Calculated properties

crystal & theory & remark & thermochemical threshold at 0 K [eV] \\
\hline
gas-phase dissociative ionization e⁻ + MoCp(NH2) → MoCp⁺ + NH2 + 2 e⁻ & B2GP-PLYP-D3(BJ)//ωB97X-D3(BJ) & not checked against measurements & 10.05 \\
gas-phase ion-pair formation e⁻ + RhCp(C2H4)(CO) → Rh(C2H4)(CO)⁺ + Cp⁻ + e⁻ & ωB97M-V//ωB97X-D3(BJ) & not checked against measurements; a ground state's spin is unsure & 8.98 \\
IrH(g) + e⁻ → Ir⁻(g) + H(g) & B2GP-PLYP-D3(BJ)//ωB97X-D3(BJ) & not checked against measurements & 1.45 \\
the gas-phase dissociative electron attachment e⁻ + ReO2(OMe) → ReO(OMe) + O⁻ & CCSD(T)//ωB97X-D3(BJ) & not checked against measurements; some of this molecule's thresholds have a large triples correction & 5.60 \\